Compound  Symmetry  System  Functional  Remark  Result
As dangling bond (backed by two Ga) with added SH near the interface of Al2O3 on As-terminated GaAs(001)  -  at a depth of 0.7 Å in GaAs, measured from interface 1 between its upper As-terminated (001) face and Al2O3  HSE06  one site in one model; one charge is only metastable; a lower structure may be missing; the passivant also bonds to other atoms; this method missed its lab check  Fermi level position above the GaAs VBM where the stable charge state changes between +2 and +1 -0.01 eV
aluminum nitride  P6_3mc, no. 186  Ti_Al at an (a+c)-type threading mixed dislocation, b = 1/3⟨11-23⟩, line direction [0001], slip plane (1-100), lowest-energy core found, one defect every 10.0 Å along the line  HSE06 on r2SCAN geometries  the same calculation in r2SCAN missed its lab check in Si; may not be converged with the cell's size  binding energy to the dislocation (positive = attractive) at a Fermi level 1.35 eV above the VBM 1.00 eV; binding energy to the dislocation (positive = attractive) at a Fermi level 4.15 eV above the VBM 2.10 eV
Si(110) surface covered with SiO2  -  Si dangling bond (backed by three Si, a centre of the Pb family) with added Cl near the interface, distance from interface 2 into the Si: 0.8 Å  r2SCAN  one site in one model; the site was built around H, so may be tight; a lower structure may be missing; not checked against measurements  passivation reaction energy ΔEr (products minus reactants, Cl2 molecules as the atom reservoir, EF at mid-gap of Si) -1.75 eV; energy of passivation by HCl with elimination of 1/2 H2 (EF midway between the Si VBM and CBM, negative if exothermic) -0.78 eV
pristine Ni(111)  -  ordered monolayer of the carboxylic acid C12H24O2 (R-COOH → RCOO* + ½ H2, R = undecyl)  optB88-vdW on rev-vdW-DF2 geometries  this kind of calculation missed its lab check  optimal packing density among 3.85, 4.81 and 5.5 (lowest energy per molecule) 4.81 molecules/nm²
ferroelectric orthorhombic hafnium oxide  -  nearest-neighbor C_O–C_O pair, C1-symmetric defect at the 4-fold O site, q = +1  RPBE at r2SCAN's lattice  -  length of the defect's C-C bond 1.323 angstrom
bare Si(100), with buckled dimers (p(2×2))  -  C atom (bonded to 3 C) of intact adsorbed Pt(MeCp)Me3, coverage 0.85 per nm²  r2SCAN ΔSCF on r2SCAN+rVV10 geometries  not checked against measurements; partly dissociated, with a bond stretched by over 18%; at best metastable, as a reacted form is lower  initial-state part of the C 1s shift (relative to C bonded to 3 C and Pt in gaseous Pt(MeCp)Me3) 0.19 eV
hydroxylated (0001) slab of hexagonal La2O3 (OH coverage: 10.0 nm⁻²)  -  N atom (in C7H12HfNO; bonded to 2 C and Hf, and to La of the surface) of the adsorbed product of the step O-Hf(C5H5)(NMe2)2* + H2O → O-Hf(C5H5)(NMe2)(OH)* + HNMe2 (earlier: HfCp(NMe2)3 binds at O-H and loses NMe2 as HNMe2), adsorption density 0.83 nm⁻²  r2SCAN on r2SCAN+rVV10 geometries  one of several forms of this termination; the surface is metastable, as it has a lower form; the product may have lower forms  N Bader charge (ground state) -1.27 e
reaction RuCp2* → Ru(cyclo[CCHCHCHCH])(Cp)* + H* on Ru(0001) precovered with 3.8 CO per nm²  -  lateral cell area: 1.59 nm²  rev-vdW-DF2  -  length of the breaking C-H bond in the transition state 1.53 angstrom; absolute value of the transition-state imaginary frequency, frozen slab 746 cm-1; net atomic Bader charges summed over the adsorbate in the transition state 0.04 e; change in forward activation energy on including zero-point energy -0.15 eV
θ-Al2O3  C2/m  Hf on Al's site next to a vacancy of Al, charge +1, spin 3/2, on the Al site with 4 O at a mean 1.77 Å and the Al site with 4 O at a mean 1.77 Å, about Cs symmetry, nucleus: O with 1 Al at 1.81 Å and 1 Hf at 1.98 Å, 2.92 Å from the atom with the most spin  r2SCAN on HSE06 geometries  the ground state is unsure; in a test radical the isotropic part was over 25% off the all-electron value  isotropic hyperfine parameter a for ¹⁷O -34.0 MHz; anisotropic ¹⁷O hyperfine coupling constant b (A∥ = a + 2b) -34.2 MHz
bare tetragonal SrTiO3(001), TiO2-ended  -  ordered monolayer of the sulfonic acid C12H26O3S (R-SO3H → RSO3* + H*, R = dodecyl, H* on a surface anion), 3.3 molecules per nm², 1 per cell  rev-vdW-DF2  this kind of calculation missed its lab check; such tilts were far too large  tilt angle of the tails relative to the surface normal 56 °
amorphous InGaO_x (In/Ga = 1/5)  -  O atom (bonded to 1 In and 2 Ga; 3.06 Å from the defect) at an O vacancy (charge 0; the missing O was bonded to 3 Ga; nearest metals Ga at 1.9 Å, Ga at 2.2 Å, Ga at 2.4 Å, Ga at 2.6 Å and Ga at 3.9 Å)  r2SCAN  not checked against measurements; a learned potential made the glass; with the core hole its sign may differ  initial-state O 1s core-level shift (CLS) from the mean O binding energy in the defect-free film -0.31 eV; initial-state oxygen 1s core-electron binding energy minus that of the same atom without the defect -0.08 eV
4H-SiC  P63mc  B on C's site next to P on Si's site, 4H polytype, charge +1, spin 1/2, on the quasi-cubic site of C and the quasi-cubic site of Si, about C1 symmetry  HSE06  -  total net spin on boron atoms 0.31 electrons; total net spin on carbon atoms 0.51 electrons; total net spin on phosphorus atoms 0.01 electrons; total net spin on silicon atoms 0.17 electrons
NbSi2  P6222  free-standing 1.1 nm thick (0001) film, 5 atomic layers  RPBE on rescaled r2SCAN geometries  -  Fermi-level DOS per atom 0.995 states/(eV atom)
N/W(100) (single adatom)  -  -  r2SCAN+rVV10  probably depends on the cell's size; the slab's magnetism may be an artefact  d_min(adatom–W) at the saddle point of the lowest-energy hopping path 1.89 angstrom; adatom z coordinate at the saddle point of the easiest hop, with the clean surface's topmost atom at z = 0 1.14 angstrom; q_Bader at the saddle point of the easiest hop -1.25 e; abs(ms) of the adatom from Hirshfeld partitioning, saddle point of the lowest-barrier hop 0.00 μB
water attack on B(OH)2–OSi(OH)3 with B–O bond rupture in the aqueous phase (molecular model of borosilicate glass)  -  2 additional explicit water molecules, pure water, associative mechanism  PBE0-D3(BJ)/SMD//B3LYP-D4  this method missed its lab check  largest free energy barrier at 25 °C measured from the reactants or any preceding minimum 65.3 kJ/mol; log10(k_Eyring/s⁻¹) per bond at 25 °C in pure water 1.4
adsorbate-free InP(110)  -  etch step (*F)(*P)(*PF)2InF2 → the surface without it + InF3(g) (InF3 leaving; once the site has reacted with 3 F2), A = 1.47 nm² per surface cell  r2SCAN+rVV10  not checked against measurements; a lower path may exist; it's only for a move to another site; other bonds change too; the saddle may be that of another motion  effective barrier including desorption, defined as the largest rise from any state to a later state 2.70 eV
layered hexagonal (held flat) ZnO with Na on 4.17% of the cation sites and compensating vacancies on 2.08% of the O sites  -  stress-free, one quasi-random Zn46Na2O47 cell  r2SCAN+rVV10  not checked against measurements  unit-cell dimension a 3.432 angstrom; lattice constant c 4.428 angstrom
boron arsenide  F-43m, no. 216  (111)[11-2] shear with a fixed superimposed hydrostatic pressure of 8 GPa, other stresses relaxed to their hydrostatic values, stress and strain in excess of the hydrostatic preload  r2SCAN  -  strain enthalpy at 21% shear strain 185.3 meV/atom; strain enthalpy at 24.5% shear strain 238.8 meV/atom; strain enthalpy at 28% shear strain 295.5 meV/atom; strain enthalpy at 31.5% shear strain 354.0 meV/atom; strain enthalpy at 35% shear strain 414.4 meV/atom; strain enthalpy at 38.5% shear strain 475.3 meV/atom
InGaZnO4 (R3m) with Lu on 11.1% of the Zn sites (1.4×10²¹ cm⁻³)  -  crystal with Ga and Zn in separate layers, periodic array of neutral dopants, at the undoped r2SCAN lattice, no spin-orbit coupling  r2SCAN  not checked against measurements  calculated band gap of the pristine host 1.749 eV
initially bare cubic TaN(100), then modified (added Cl: 10.4 per nm²)  -  recoil ejection of Cl from the surface, 5.141 eV Cl recoil perpendicular to and away from the surface, outermost site, 1 Cl–Ta surface bond, cell area 0.77 nm², 0 K, one run  r2SCAN molecular dynamics  -  height gained by the chlorine atom after 9.92 fs 0.52 angstrom; height gained by the chlorine atom after 21.26 fs 1.05 angstrom; height gained by the chlorine atom after 34.33 fs 1.57 angstrom; height gained by the chlorine atom after 49.64 fs 2.06 angstrom; height gained by the chlorine atom after 66.46 fs 2.52 angstrom; height gained by the chlorine atom after 88.92 fs 3.02 angstrom
Au on Si's site near the interface of pseudomorphic Si0.75Ge0.25 on Si(001)  -  2.0 Å from interface 1 into the Si, bonded to 4 Si atoms  HSE06  one site in one model  net spin moment of the cell at charge -1 0.00 μB; nearest-neighbor distance of the Au atom, to Si, charge state -1 2.386 angstrom; Q(Au) from IAO analysis, charge state -1 0.65 e
bixbyite yttrium oxide  -  nearest-neighbor Hf_Y–Si_Y pair, charge 0, C1 symmetry, local vibrational mode: the highest of 3  RPBE at r2SCAN's lattice  its lab check passed, but had no case like this  mode frequency (harmonic) 736 cm-1
second transition state in the aqueous cleavage of the Si-H bond of SiH2(CH3)-H (a cluster model of hydrogen-rich SiC or SiCO) by F⁻  -  3 further explicit waters, etchant at 1 mol/L, associative path; at this point: Si-H breaks and H transfer  B3LYP-D4/C-PCM  -  interatomic distance r(Si-H) for the bond to the departing group 1.972 angstrom; imaginary frequency magnitude 692 cm-1
bare RuAl(110)  -  ordered monolayer of the carboxylic acid C3H6O2 (R-COOH → RCOO* + ½ H2, R = ethyl), 3.99 molecules per nm², 1 per cell  BEEF-vdW on rev-vdW-DF2 geometries  this kind of calculation missed its lab check; r2SCAN+rVV10's magnetism here may be an artefact; such changes were mostly too negative  ΔΦ -1.02 eV
H-covered Si(001)-2×1, strained by −3.0% in its plane  -  neutral N atom on Si's site, 2.22 nm² cell  r2SCAN+rVV10  this method missed its lab check; includes a rearrangement of the surface  segregation energy from the ninth atomic layer to the top atomic layer (negative if favourable) -0.65 eV; energy to move the atom from the ninth to the third atomic layer in the trough between dimer rows, negative if favourable 0.26 eV; third-layer under-dimer-row segregation energy relative to the ninth layer, negative if favourable -0.58 eV; E_seg (9th → 4th atomic layer, between the dimer rows), negative when favorable 0.14 eV; segregation energy from the ninth atomic layer to the fourth atomic layer (under a dimer row), negative if favorable -0.29 eV; E_seg(9→6), negative if favourable 0.02 eV
amorphous InGaZnO4  -  Zn atom (bonded to 4 O and 1 H; to 4 O without the defect; 1.90 Å from the defect) at an O vacancy with one H 2.7 Å away (charge -1; as H on metal; the missing O was bonded to 1 In and 3 Zn; the metals nearest to the vacant site are In at 1.4 Å, Zn at 2.2 Å, Zn at 2.4 Å, Zn at 3.0 Å and In at 3.2 Å)  r2SCAN  such values missed their lab check; a learned potential made the glass; metals trap two of the electrons, and in HSE06 such forms are almost never as stable as charge +1; includes a lasting rearrangement of the glass  C_Q (e²qQ/h) of ⁶⁷Zn -11.9 MHz; asymmetry parameter of the nuclear quadrupole interaction 0.54
elementary step CHCCHCC* + * → CHCCHC* + C* on Ir(100)  -  -  rev-vdW-DF2  -  r‡(C–C), breaking bond 1.80 angstrom; absolute value of the transition-state imaginary frequency, frozen slab 459 cm-1; net atomic Bader charges summed over the adsorbate in the transition state -1.01 e; change in forward activation energy on including zero-point energy -0.09 eV
uncoated MgO(100) substrate  -  ordered monolayer of the thiol C8H18S (R-SH → RS* + H*, R = octyl, H* on a surface anion), 4.55 molecules/nm², 2 per cell  rev-vdW-DF2  not checked against measurements; protons moved, so the layer isn't quite the equation's product  monolayer formation energy per molecule from the uncoated substrate and the vapor (negative values favorable) -1.17 eV; areal reaction energy ΔE/A (uncoated surface and gas as reference, ΔE < 0 favorable) -5.3 eV/nm²
zirconium  P6_3/mmc, no. 194  Sn diffusing by the vacancy mechanism, Zr-site substitutional–vacancy pair, vacancy also on the Zr site  PBEsol on r2SCAN geometries  not checked against measurements  activation energy for migration within the (001) plane 0.93 eV; upper bound on the migration barrier for three-dimensional diffusion 1.06 eV; E_saddle,max (solute hops) − E_min (solute–vacancy pair) 0.93 eV; binding energy of the solute–vacancy pair (positive values mean binding) 0.08 eV
SiI2N(C(CH3)(NCH(CH3)2))(CH(CH3)2) adsorbed on Co/Si-terminated CoSi2(110)  -  -  rev-vdW-DF2  -  intra-adsorbate N–Si bond length 1.86 angstrom; max. Si-I bond length (adsorbate) 2.76 angstrom
nitrogen vacancy near the SiO2/GaN(1-100) interface  -  0.5 Å into the GaN from interface 1, total charge +1, reaction: the N vacancy + H2 → 2 H on its cations  r2SCAN  one path at one site in one model; may include a change elsewhere in the stack; only one step of a longer route, starting from an intermediate; not checked against measurements  barrier for the forward reaction 0.27 eV; reverse activation energy 1.55 eV; energy of reaction (final minus initial state) -1.28 eV
gas-phase dissociation As(NEtMe)2(OH)⁻ → As(NEtMe)2⁻ + OH  -  -  ωB97M-V//ωB97X-D3(BJ)  not checked against measurements; the ion is at best metastable  dissociation energy D_0 2.13 eV